compound; symmetry; system; theory; remark; result
trigonal GeSeTe; P3m1, no. 156; -; rev-vdW-DF2; -; "density of states within about 0.2 eV of the Fermi level 0.694 states/eV per atom; mean Fermi velocity 5.811 10⁵ m/s"
orthorhombic Ta2WMn; Pmma, no. 51; (100) surface plane, 8.9 Å film; HISS+SOC; -; density of states within about 0.2 eV of the Fermi level 0.570 states/eV per atom
Y4AlCl5; C2/m; (010) surface, 5.6 Å film; DFT (PBEsol); -; density of states within about 0.2 eV of the Fermi level 0.760 states/eV per atom
Nb2VMo; F-43m; (110) surface, 4.5 Å film; r2SCAN meta-GGA; -; density of states within about 0.2 eV of the Fermi level 1.380 states/eV per atom
hexagonal ScAgGe; P-6m2, no. 187; (11-20) surface plane, 6.5 Å film; vdW-DF-cx; -; density of states within about 0.2 eV of the Fermi level 0.593 states/eV per atom
tetragonal Ba8Mg; I4/mmm, no. 139; (100) surface plane, 14.2 Å film; BEEF-vdW; -; density of states within about 0.2 eV of the Fermi level 1.611 states/eV per atom
hexagonal MgZnGa; P-6m2, no. 187; (11-20) surface plane, 10.8 Å film; HSEsol; -; density of states within about 0.2 eV of the Fermi level 0.381 states/eV per atom
tetragonal Ni2ZrGe2; P4/nmm, no. 129; -; TM; -; density of states within about 0.2 eV of the Fermi level 0.507 states/eV per atom
tetragonal Mg3PtAu2; P4/mmm, no. 123; -; DFT-LDA; -; density of states within about 0.2 eV of the Fermi level 0.321 states/eV per atom
trigonal CrMoCN; P-3m1, no. 164; (11-20) surface plane, 4.1 Å film; r2SCAN+rVV10; -; density of states within about 0.2 eV of the Fermi level 0.719 states/eV per atom
IrIn3; Pnma; (110) surface, 11.1 Å film; r2SCAN meta-GGA; -; density of states within about 0.2 eV of the Fermi level 0.380 states/eV per atom
ScCoGe; -; (10-10)-oriented film, about 11 Å thick (on the ordered crystal's own axes), with Y for the outermost Sc; r2SCAN meta-GGA; -; density of states within about 0.2 eV of the Fermi level 0.773 states/eV per atom
tetragonal LaNi2SnP; P4/nmm, no. 129; (100) surface plane, 8.5 Å film; DFT-LDA; -; density of states within about 0.2 eV of the Fermi level 0.733 states/eV per atom
tetragonal NbCuAl; I4mm, no. 107; (100) surface plane, 8.6 Å film; HISS; -; density of states within about 0.2 eV of the Fermi level 0.195 states/eV per atom
hexagonal Pt3Pd; P63/mmc, no. 194; -; r2SCAN+D3(BJ)-ATM; -; density of states within about 0.2 eV of the Fermi level 1.733 states/eV per atom
Rh2Pt; I4/mmm; -; r2SCAN+SOC; -; "density of states within about 0.2 eV of the Fermi level 1.470 states/eV per atom; mean Fermi velocity 4.200 10⁵ m/s"
orthorhombic Cu2ZnAl2; Pmmn, no. 59; (100) surface plane, 4.1 Å film; HSE06 hybrid DFT; doubtful; density of states within about 0.2 eV of the Fermi level 0.355 states/eV per atom
trigonal Rh2Ga2Ge; P-3m1, no. 164; (10-10) surface plane, 14.3 Å film; r2SCAN+D3(BJ)-ATM; -; density of states within about 0.2 eV of the Fermi level 0.493 states/eV per atom
rhombohedral MnGa2S4; R3m, no. 160; free-standing 2D crystal, 1 layer; rev-vdW-DF2; -; "density of states within about 0.2 eV of the Fermi level 0.326 states/eV per atom; spin polarisation near the Fermi level 1.82 %; largest spin moment on one atom 3.769 μB"
monoclinic VNi5; C2/m, no. 12; -; DFT-LDA; -; density of states within about 0.2 eV of the Fermi level 1.037 states/eV per atom
LaNiGe; P4/nmm; -; mBEEF; -; density of states within about 0.2 eV of the Fermi level 0.730 states/eV per atom
Mn2Fe; C2/m; (100) surface, 4.3 Å film; HISS; -; density of states within about 0.2 eV of the Fermi level 0.558 states/eV per atom
rhombohedral Sc4Co2Au; R-3m, no. 166; (0001) surface plane, 14.2 Å film; r2SCAN meta-GGA; -; density of states within about 0.2 eV of the Fermi level 0.609 states/eV per atom
monoclinic Ca3Ni2Ga3; C2/m, no. 12; -; r2SCAN meta-GGA; -; density of states within about 0.2 eV of the Fermi level 0.476 states/eV per atom